Calculated properties

Compound & System & Theory & Net magnetic moment [μB per atom] \\
\hline
CrAl3 & (0001) film, about 9 Å thick, with Ga for the outermost Al & HSE12s & 0.88 \\